Computed values

Task: estimate the DFT-PBEsol result for Mg3Ir4Al (Im-3m, No. 229).
Answer: V/N 14.2 Å³/atom

Task: estimate the DFT (r2SCAN) result for ZrFePo (F-43m, No. 216).
Answer: V/N 19.9 Å³/atom

Q: What does DFT (r2SCAN) give for Ag2PdO3 (P63cm)?
A: The V/N is 13.4 Å³/atom.

Task: estimate the DFT (r2SCAN) result for SnMoO4 (Pnna, No. 52).
Answer: V/N 13.9 Å³/atom